[VO2(C3H2O4)(H2O)]- in aqueous media, distorted trigonal bipyramidal, singlet, ligand bound by 2 carboxyl O; ligand, in any protonation state: malonate
functional: B3LYP-D4/C-PCM with no outer waters
shortest V–O(carboxyl) bond length: 1.942 Å
longest bond distance between V and a carboxyl O of the ligand: 1.961 Å
V–O bond length for the oxo ligand: 1.616 Å
V–OH2 bond length: 2.138 Å